{"compound": "NaSi", "space_group": "No. 15", "system": "point defect Sb_Si (site 1 of 2), 1 of 16 replaced", "method": "PBE", "remark": "doubtful", "calculated largest gap near EF [eV]": 0.726}
{"compound": "L12 Mg₃Sn(111)", "system": "12.8 Å thick", "method": "LDA", "calculated E_gap [eV]": 0.0}
{"compound": "HfC", "space_group": "No. 186", "system": "vanadium incorporated on the Hf sublattice (3-fold site), 25% V doping", "method": "PBEsol", "length of lattice vector a [angstrom]": 3.574, "cell length c [angstrom]": 10.22, "mean dopant-site bond length (CN = 3) [angstrom]": 1.987, "ΔV/V (per-atom volumes) [%]": -0.402}
{"compound": "wurtzite ZnSe(101̄0)", "space_group": "No. 186", "system": "10.3 Å thick", "method": "HSE06@PBE", "calculated smallest direct gap [eV]": 2.737, "measured": "bulk ZnSe (wurtzite, P63mc): band gap 2.8 eV"}
{"compound": "In", "space_group": "I4/mmm", "system": "(001) surface, 6.8 Å film", "method": "PET-OMat-S (machine-learned potential)", "surface energy per unit area [J/m²]": 0.3, "measured": "In (I4/mmm): mean surface energy 0.6 J/m²"}
{"compound": "GaS", "space_group": "No. 186", "system": "point defect P_S (site 1 of 4), 1 of 24 replaced", "method": "PBE+D3(BJ)", "remark": "doubtful", "net spin magnetisation per cell [Bohr magnetons]": 0.125, "largest single-site spin moment (m_max) [Bohr magnetons]": 0.029}
{"compound": "Ge₃Si(100)", "space_group": "No. 12", "system": "19.5-Å-thick slab passivated with hydrogen", "method": "LDA", "calculated smallest direct gap [eV]": 0.528}
{"compound": "HfTi₃(100)", "space_group": "No. 44", "system": "7.5 Å thick", "method": "PBE", "DOS near EF (about ±0.2 eV) [states/eV per atom]": 1.108}
{"compound": "NaHS", "space_group": "No. 11", "method": "LDA", "enthalpy of formation [eV/atom]": -0.8, "measured": "NaHS (R-3m): formation enthalpy -56.76 kcal/mol"}
{"compound": "TiSnS₃Se", "space_group": "No. 156", "system": "neutral point defect Vac_Ti, relative to the pure elements, supercell of 24 atoms", "method": "MACE-MPA-0+D3(BJ) (machine-learned potential)", "E_f [eV]": 6.3}
{"compound": "Cs₂GeCl₆(111)", "space_group": "No. 225", "system": "5.9 Å thick", "method": "HSE06", "calculated smallest direct gap [eV]": 3.873}
{"compound": "CSi₃(112̄0)", "space_group": "No. 160", "system": "8.2 Å thick", "method": "PBEsol", "surface energy per unit area [J/m²]": 1.0}